crystal; space group; functional; modulus of rigidity [GPa]; Young's modulus of elasticity [GPa]; Poisson's ratio σ; volumetric mass density [g/cm^3]; bulk modulus B [GPa]; elastic anisotropy index Aᵁ
C3H8N10O4; P-1; r2SCAN+rVV10; 7.3; 19.1; 0.31; 1.81; 13.3; 4.8
Sc3TeSe; P2_1/m; r2SCAN; 33.1; 86.0; 0.30; 5.02; 69.1; 1.3